First-principles data

1. O-deficient site (V_O) with added N close to the a-HfO2/a-In2O3 interface, 5.4 Å from interface 1 on the amorphous HfO2 side: r2SCAN (remark: one site in one model; the defect moves or rebonds away from this site; includes a wider rearrangement of the stack; an unsure charge correction; the same calculation in HSE06 missed its lab check) trap energy E_T − E_V for the +4/+1 transition, with respect to the a-In2O3 valence band 0.77 eV